Calculated properties

Ge(100)-(2×1) with each dimer capped by two H, one per atom, plus 0.8 adsorbed O per nm², reaction O(g) → O(surface), A = 1.28 nm² per surface cell by RPBE//r²SCAN+rVV10 (remark: r2SCAN+rVV10 missed its lab check on metals) -> integral reaction energy at this coverage, averaged from zero coverage -5.11 eV
amorphous Ga2O3, O atom (bonded to 3 Ga at 1.84 to 2.03 Å), pristine structure from quench run 7 by LAK on r²SCAN geometries (remark: such values missed their lab check; a learned potential made the glass) -> oxygen-17 quadrupolar coupling C_Q 5.07 MHz
a-La2O3/a-SiO2 interface with a nearby oxygen vacancy, 5.9 Å into the amorphous SiO2 from interface 1, total charge 0, reaction: Si-Si + H2O → Si-OH + H-Si by HSE (remark: one path at one site in one model; not checked against measurements) -> energy barrier from the initial state to the transition state 1.20 eV, energy of the transition state relative to the final state 2.25 eV, reaction energy, ΔE -1.05 eV
amorphous mixed oxide of indium, gallium and zinc in the atomic proportions 2:3:1, In atom (bonded to 5 O at 2.07 to 2.33 Å), pristine structure from quench run 4 by LAK on r²SCAN geometries (remark: such values missed their lab check, which had only other elements; a learned potential made the glass) -> ¹¹⁵In quadrupolar coupling constant C_Q 207 MHz
amorphous mixed oxide of indium, gallium and zinc in the atomic proportions 1:2:1, Zn atom (bonded to 5 O; 3.62 Å from the defect) at an O vacancy with one H 3.5 Å away (charge -1; as H on metal; the missing O was bonded to 1 In and 2 Ga; the metals nearest to the vacant site are In at 1.5 Å, Ga at 1.7 Å, In at 2.6 Å, Ga at 2.9 Å and Ga at 3.2 Å) by r²SCAN (remark: such values missed their lab check; a learned potential made the glass; metals trap two of the electrons, and in HSE06 such forms are almost never as stable as charge +1) -> nuclear quadrupole coupling constant C_Q of ⁶⁷Zn 11.6 MHz, EFG asymmetry parameter η 0.62
Y at the Σ17 (530)[001] symmetric tilt grain boundary in bcc Mo, one solute atom per 0.87 nm² by RPBE (remark: only its sign in r2SCAN was checked against measurements) -> Rice-Wang strengthening energy per solute atom (positive = strengthening, negative = embrittling), solute left at its as-cleaved site -1.11 eV
hafnon (hafnium(IV) silicate), point defect Co(Hf), charge -2, spin 3/2, about Cs symmetry, nucleus: O with 1 Si at 1.61 Å, 1 Co at 2.15 Å and 1 Hf at 2.16 Å, 2.15 Å from the atom with the most spin, mean of 2 alike by HSE -> ¹⁷O Fermi contact term -12.7 MHz, anisotropic part b of the ¹⁷O hyperfine interaction (A∥ = a_iso + 2b) -1.83 MHz, integrated spin magnetization in the atom's Voronoi volume 0.025 electrons, s-orbital spin population in the atom's PAW sphere 0.004 electrons, l = 1 component of the spin population in the atom's PAW sphere 0.017 electrons
reaction Co(CH2CHCH2)(CO)3* → Co(CH2CHCH2)(CO)2* + CO* on the Co/Si termination of CoSi(100) precovered by CH2CHCH2 at 2.6 per nm², lateral cell area: 1.56 nm² by r²SCAN+rVV10//rev-vdW-DF2 (remark: the same calculation in rev-vdW-DF2 missed its lab check on clean surfaces' barriers; the barrier may be too high, as the path starts above the reactants' lowest state; any barrier to entering the layer is left out; the slab's lower magnetic state isn't used) -> transition-state energy relative to the gas-phase reactant -0.89 eV
Aurivillius-phase strontium bismuth tantalum oxide (space group Cmc2_1), point defect Ag(i) by r²SCAN -> r_min(Ag–O), charge state q = +3 2.00 angstrom, r_min(Ag–O), charge state q = +2 2.14 angstrom, r_min(Ag–O), charge state q = +1 2.17 angstrom
bare AlN(10-10) surface, ordered monolayer of the alcohol C12H26O (R-OH → RO* + H*, R = dodecyl, H* on a surface anion) by r²SCAN+rVV10 on rev-vdW-DF2 geometries (remark: this kind of calculation missed its lab check) -> surface coverage that minimizes the energy per molecule (out of 2.59, 3.24 and 4.32) 4.32 molecules/nm²
atomic Br coadsorbed with a pre-existing I adlayer (2.9 atoms nm⁻²) on Al-terminated Al3Ta(110), lateral cell area: 1.4 nm² by rev-vdW-DF2 -> total net Bader charge summed over the adsorbate atoms -0.79 e, work function change upon adsorption, ΔΦ 0.09 eV, maximum harmonic vibrational wavenumber of the adsorbate 145 cm-1
reaction cyclo[CH(Si)CHCHCHCH]* → (Cp)* + Si* on Mo/Si-terminated tetragonal MoSi2(110) by harmonic transition-state theory on RPBE//rev-vdW-DF2 -> 200 °C forward rate constant, log10(k/s⁻¹) 8.8, 300 °C forward rate constant, log10(k/s⁻¹) 9.6, 400 °C forward rate constant, log10(k/s⁻¹) 10.1, log10 of the reverse reaction rate per site in s⁻¹ at unit coverages and 300 °C 10.4
a-In-Zn-O (In:Zn = 5:1) containing an O_i defect, site hosting a peroxide anion at net defect charge 0, cation–O distances 1.95 Å (Zn) and 2.36 Å (In) for one atom, 2.12 Å (Zn) and 2.15 Å (In) for the other by HISS (remark: a learned potential made the glass; not checked against measurements, and a related check on crystals missed; a single hole may be bound too weakly; one site in one model; includes a lasting rearrangement of the glass) -> (0/-) charge transition level below the CBM 0.02 eV
a-Y2Si2O7, one triplet O2 molecule, most stable site in a single supercell, center 2.59 Å from the nearest unperturbed host atom, shortest guest–host distance d(O–O) = 2.69 Å by r²SCAN+rVV10 (remark: not checked against measurements; a learned potential made the glass; the search can miss sites where the gas takes an electron or reacts) -> solution energy (relative to the free gas, negative if bound) 0.00 eV, ZPE correction to E_sol 0.04 eV
α-cristobalite SiO2(101) with 4.9 single silanols per nm², etch step (*NH)Si(CH3)3 + HF(g) → *NH2 + SiF(CH3)3(g) (HF breaking the last Si-N back bond), 1.63 nm² cell by HSE06-D3(BJ)//r²SCAN+rVV10 (remark: r2SCAN+rVV10 missed its lab check on barriers; a higher saddle may lie on the way; the saddle covers only a later part of the step; the saddle covers only part of the step) -> reverse activation energy relative to the adsorbed products 0.98 eV
a regular Ge-Ge bond with added 2 F near the interface of GeO2 on Ge(001), 1.1 Å into the Ge from interface 1 by r²SCAN (remark: one site in one model; not checked against measurements) -> passivation reaction energy referenced to molecular F2 (EF at Ge mid-gap, negative = exothermic) -6.42 eV, passivation reaction energy (negative if exothermic) from 2 HF, releasing H2 (Fermi level at mid-gap of Ge) -0.78 eV
hafnium zirconate (space group Pc), H(i)–Ta(Hf) center, total magnetic moment 1 μB for q = -1 and 0 μB for q = -2, metastable configuration at q = -2 by DD-r²SCAN (remark: a lower electronic state was found; the host also self-traps holes; such values missed their lab check) -> vertical optical emission energy, defect to valence band, charge -2 before capture 4.31 eV
hexagonal 2H-MoS2 (P63/mmc) with S sites 1.56% occupied by Cl (5.8×10²⁰ dopants/cm³), no SOC, bulk layered, periodic neutral dopants at the undoped r2SCAN+rVV10 lattice constants, m site by r²SCAN on r²SCAN+rVV10 geometries (remark: not checked against measurements; another form is close in energy, and other methods may prefer it) -> doping-induced valence band edge shift (aligned at the host cores) -0.012 eV, unfolded spectral weight of the valence band maximum 99 %, Cl character at the top of the valence band 0.2 %, Ev(minority spin) − Ev(majority spin) 0.016 eV, conduction-band shift ΔEc relative to the undoped crystal, aligned at the host cores -0.019 eV, band-unfolding weight of the CBM state 79 %
titanium carbosilicide (space group P6_3/mmc), vacancy-mediated Au diffusion, substitutional on the Si site, paired with V_Si by r²SCAN -> QTAIM charge of Au in the ground-state configuration -1.40 e, m_Au, lowest-energy state 0 μ_B, relaxation volume Ω_rel of the lowest-energy state 6.6 Å^3, shortest Au–Ti interatomic distance in the most stable configuration 2.75 angstrom, shortest Au–Si interatomic distance in the most stable configuration 2.87 angstrom
SiH3CH3* dissociation into SiH2CH3* and H* on Si-terminated TaSi2(10-12) with 7.9 preadsorbed Br atoms per nm², lateral cell area: 1.53 nm² by r²SCAN+rVV10//rev-vdW-DF2 (remark: the same calculation in rev-vdW-DF2 missed its lab check on clean surfaces' barriers; the layer has a lower arrangement that the search missed; the surface itself rearranges; the layer rearranges into a higher form than its reference, and a lower one may exist; may include a further rebuilding of the surface; only an estimate, as no saddle converged) -> transition-state energy relative to the gas-phase reactant 0.96 eV, difference in gas-referenced transition-state energy between the covered and clean surfaces (covered − clean) 1.80 eV
Si2N2O/Si(001) interface with a nearby nitrogen vacancy, 4.3 Å from interface 1 in a-Si2N2O, coordinated by 3 Si by HSE (remark: one site in one model) -> net spin moment, q = +1 0.00 μ_B, shortest Si···Si separation across the vacancy, charge state +1 2.35 angstrom
initially clean Si(100)-p(2×2) (asymmetric dimers) with 8.5 Br/nm² added, recoil ejection of SiBr3 from the surface, whole SiBr3 group kicked along the outward surface normal, 1 Si–Si bond to the surface, group's Si atom 1.48 Å below the topmost atom, 1.18 nm² cell, 0 K by r²SCAN molecular dynamics (remark: not checked against measurements; may be off, as the trajectory didn't conserve energy well) -> outward translational energy of desorbed SiBr3 (estimated, 2.623 eV recoil) 0.10 eV
tetragonal barium metatitanate (space group P4mm), point defect Si(i) by DD-RSH-CAM (remark: the perfect host is probably unstable at 0 K; a lower state may be missing; this method missed its lab check) -> (4+/3+) charge transition level below the CBM 0.04 eV
precursor complex in the gas-phase ligand metathesis of TaH2I3 with BH3 giving TaH3I2 and BH2I, multiplicity: singlet by ωB97M-V//ωB97X-D3(BJ) (remark: not checked against measurements) -> enthalpy relative to the separated reactants at 298 K -172.9 kJ/mol
anatase titanium(IV) oxide, H(i)–Y(Ti) center, charge 0, C1 but nearly Cs symmetry, local vibrational mode: the 2nd highest of 2, a bend or wag of H across its bond to O by r²SCAN -> ¹⁶O → ¹⁸O isotope shift of the harmonic frequency for an O atom 0.97 Å from the defect H atom -2.0 cm-1
aqueous cleavage of the Si-O bond of Si(OH)3-OH by water (helped by NH4⁺), with 3 extra explicit water molecules and 1 M etchant, via an associative route other than the lowest route identified by ωB97M-V/SMD//B3LYP-D4 (remark: this method missed its lab check) -> free energy of activation ΔG_act (25 °C, max. rise from reactants or any prior minimum) 91.1 kJ/mol
amorphous HfO2 film on amorphous InGaZn4O7, Zn atom (bonded to 3 O at 1.85 to 1.96 Å; 3.0 Å from the defect's centre; 1.2 Å into the amorphous InGaZn4O7 from the interface) at an O vacancy with added 2 H (charge +4; 1.0 Å into the amorphous InGaZn4O7 from the interface) in a stack by HSE (remark: one small model of the interface; includes a wider rearrangement of the stack; the passivant doesn't stay bonded at the defect) -> net charge on Zn from ground-state IAO population analysis 1.48 e
CH3C(CH2)CH3* → CH3C(CH2)CH2* + H*, Al/Cu-terminated θ-CuAl2(101) by RPBE//rev-vdW-DF2 -> transition-state energy relative to the gas-phase reactant 0.93 eV
adsorbate-free Pt(111) surface, ordered monolayer of the alkyne C20H38 (R-C≡CH → RCC* + ½ H2, R = octadecyl) by optB88-vdW on rev-vdW-DF2 geometries (remark: not checked against measurements; a small difference, which magnifies errors; at one density or more, includes a rearrangement of the surface) -> differential reaction energy per molecule from 3.75 to 4.28 molecules/nm² (negative = favorable) -3.1 eV, differential reaction energy per molecule from 4.28 to 5.00 molecules/nm² (negative = favorable) -3.2 eV
interstitial O near the interface of amorphous HfO2 on amorphous In2O3, 1.7 Å into the amorphous HfO2 from interface 2, bonded to 2 In + 1 O at charge +2, bonded to 2 Hf + 1 In at charge -2 by TASK (remark: one site in one model; the defect moves or rebonds away from this site; not converged with the cell's size; its depth differs with its charge; the same calculation in HSE06 missed its lab check) -> disproportionation energy U_eff for 2 D^q → D^(q+1) + D^(q−1), q = 0 1.16 eV
CHOH on Ru(0001) with 1.3 dmpd nm⁻² preadsorbed, 1.59 nm² cell, dmpd: 2,4-dimethylpentadienyl by optB88-vdW//rev-vdW-DF2 (remark: the same calculation in rev-vdW-DF2 missed its lab check on clean surfaces; an adsorbed state may be short-lived) -> energy of formation from CH4(g), H2O(g) and H2(g) 1.34 eV
h-boron nitride, O(N)–Al(B) center, -1 charge state, lattice parameters fixed at experimental values by r²SCAN (remark: such values missed their lab check) -> initial-state EB(defective) − EB(pristine) for N 1s, averaged over 2 atoms 1.9 Å from the defect center -2.01 eV, initial-state EB(defective) − EB(pristine) for N 1s, averaged over 2 atoms 2.6 Å from the defect center -0.29 eV, initial-state EB(defective) − EB(pristine) for N 1s, averaged over 2 atoms 3.3 Å from the defect center -0.26 eV, initial-state N 1s core-level binding energy shift relative to the pristine crystal for an atom 3.4 Å from the defect center -1.45 eV, initial-state EB(defective) − EB(pristine) for N 1s, averaged over 2 atoms 3.6 Å from the defect center -1.58 eV